Calculated properties

According to DFT (r2SCAN), trigonal In2Nb3C2 (P-3m1) has a calculated density of 7.97 g/cm³, an energy relative to the most stable decomposition products of 3 meV atom⁻¹, an atomisation energy per atom of 6.12 eV per atom and a density of states at the Fermi energy of 0.37 per eV per atom.
According to DFT (r2SCAN), trigonal Ga3Zn5Th8Si10 (P3m1) has a calculated density of 8.16 g/cm³, an energy relative to the most stable decomposition products of 42 meV atom⁻¹, an atomisation energy per atom of 4.83 eV per atom and a density of states at the Fermi energy of 0.47 per eV per atom.
According to DFT (r2SCAN), trigonal Ga3Ca3Ge3O14 (P321) has a calculated density of 4.49 g/cm³, an energy relative to the most stable decomposition products of 97 meV atom⁻¹, an atomisation energy per atom of 5.16 eV per atom and a density of states at the Fermi energy of 0.32 per eV per atom.
According to DFT (r2SCAN), hexagonal Au3Ag2K (P6/mmm) has a calculated density of 10.96 g/cm³, an energy relative to the most stable decomposition products of 9 meV atom⁻¹, an atomisation energy per atom of 3.00 eV per atom and a density of states at the Fermi energy of 0.25 per eV per atom.
According to DFT (r2SCAN), BaZr4N6 (P21/m) has a calculated density of 5.69 g/cm³, an energy relative to the most stable decomposition products of -40 meV atom⁻¹ and an atomisation energy per atom of 6.61 eV per atom.
Experiment gives Cu7S4 (Pnma) a density of 5.68 g/cm³ (anilite, X-ray density). According to r2SCAN+rVV10, orthorhombic Cu7S4 (Pnma) has a calculated density of 5.78 g/cm³, an energy relative to the most stable decomposition products of 10 meV atom⁻¹, an atomisation energy per atom of 3.98 eV per atom and a density of states at the Fermi energy of 0.38 per eV per atom.
According to r2SCAN+U, monoclinic MoLa2O6 (C2/c) has a calculated density of 5.88 g/cm³ and an energy relative to the most stable decomposition products of -53 meV atom⁻¹.
According to r2SCAN+rVV10, Y4Si3 (I-43d) has a calculated density of 4.33 g/cm³, an energy relative to the most stable decomposition products of 11 meV atom⁻¹, an atomisation energy per atom of 5.39 eV per atom and a density of states at the Fermi energy of 0.07 per eV per atom.
At the DFT (PBEsol) level, rhombohedral Ga2Ti8Sb3N4 (R3) shows a calculated density of 5.96 g/cm³, an energy relative to the most stable decomposition products of 80 meV atom⁻¹ and a density of states at the Fermi energy of 0.45 per eV per atom.
At the r2SCAN+U level, triclinic VSi2O6 (P-1) shows a calculated density of 3.31 g/cm³ and an energy relative to the most stable decomposition products of 60 meV atom⁻¹.
According to DFT (r2SCAN), Y3Pd4 (R-3) has a calculated density of 7.98 g/cm³, an energy relative to the most stable decomposition products of -8 meV atom⁻¹, an atomisation energy per atom of 5.04 eV per atom and a density of states at the Fermi energy of 0.39 per eV per atom.
At the BEEF-vdW level, rhombohedral Mo3NH3 (R-3m) shows a calculated density of 8.09 g/cm³ and a density of states at the Fermi energy of 0.49 per eV per atom.